According to r2SCAN, Eu1 I1 O4 Sb2 in P4/mmm has a density of states within about 0.2 eV of the Fermi level of 0.401 states/eV per atom, a spin polarisation near the Fermi level of 70.76 % and a largest spin moment on one atom of 5.948 μB. According to r2SCAN, LiAgIn2Te4 in I-4 (remark: without LO-TO splitting) has a highest zone-center phonon of 310 cm⁻¹. According to r2SCAN, half-Heusler TaPtGa has a shear modulus (Hill average) of 77.96 GPa, a Young's modulus (Hill average) of 206.3 GPa, an elastic constant C11 of 263.1 GPa, an elastic constant C12 of 159.6 GPa and an elastic constant C44 of 102.6 GPa. According to PBEsol, Sr<sub>2</sub>SnO<sub>3</sub>Se in Ama2 (remark: doubtful) has a hole mass (harmonic mean over directions) of 0.995 m_e. According to HSE06, SrPb<sub>5</sub>Te<sub>6</sub> in C2/m has a calculated smallest direct gap of 1.572 eV. At the r2SCAN level, BeCu<sub>2</sub>GeTe<sub>3</sub>Se in P1 shows a formation energy of -0.26 eV per atom. At the optPBE-vdW level, Hf<sub>5</sub>FeS<sub>6</sub> in P-31m (remark: not the ground state; doubtful: the cell and its end members may not have kept one structure) shows an energy of mixing from HfS and FeS in the P63/mmc structure of 19.99 meV/atom. At the r2SCAN level, Zn<sub>3</sub>BeN<sub>2</sub>O in P4/mmm shows a density of 5.844 g/cm³, a mean distance to the nearest neighbour of 1.838 Å, a lattice constant a of 3.074 Å, a lattice constant c of 7.495 Å and a mean distance from the Zn site to its first shell of neighbours of 2.164 Å. At the r²SCAN+D3(BJ)-ATM level, Sb4S5 in P21 shows a hole mass (harmonic mean over directions) of 1.505 m_e. At the r2SCAN level, Al3GaS2Te4 in P1 (remark: doubtful: two programs disagree under PBEsol) shows a mean distance to the nearest neighbour of 2.382 Å and a mean distance from Ga to its nearest neighbour of 2.230 Å. At the r2SCAN level, Zr<sub>2</sub>RuVN<sub>4</sub> in P3m1 shows a formation energy of -0.88 eV per atom. According to PET-OMat-S (machine-learned potential), MgZn<sub>3</sub>Zr<sub>4</sub>Rh<sub>4</sub> in I4mm has a lowest optical phonon at the zone centre (negative if imaginary) of 69.78 cm⁻¹.